Simulation summary

crystal & functional & remark & computed gap with tail states [eV] \\
\hline
amorphous silicon lanthanum oxynitride (La/(Si+La) = 0.2, N/(N+O) = 0.3) & HSE & a learned potential made the glass & 4.36 \\
amorphous Ta0.44Al0.36La0.2O1.94 & r²SCAN & a learned potential made the glass & 3.97 \\
amorphous silicon oxynitride (N/(N+O) = 0.05) & HSE & a learned potential made the glass & 5.31 \\
amorphous Si0.43Y0.36Mg0.21O1.61 & HSE & a learned potential made the glass & 5.47 \\
amorphous La0.5Si0.37Al0.13O1.685 & HSE & a learned potential made the glass & 5.60 \\
amorphous yttrium silicon aluminum oxynitride (Si/(Y+Si+Al) = 0.35, Al/(Y+Si+Al) = 0.29, N/(N+O) = 0.25) & HSE & a learned potential made the glass & 4.41 \\
amorphous La0.61Si0.39O1.695 & HSE & a learned potential made the glass & 5.38 \\
amorphous Al0.5Si0.5O1.75 & r²SCAN & a learned potential made the glass & 4.55 \\